First-principles data

[HSE12] Hf4ZrC2N3 [C2/m], (100) surface, 9.3 Å film (remark: doubtful: it includes the strain energy of another functional's geometry): specific surface energy = 3.0 J m-2